Simulation summary

formula	space group	functional	enthalpy of formation [eV/atom]
Ca8As5I	I-4	r²SCAN+rVV10	-1.5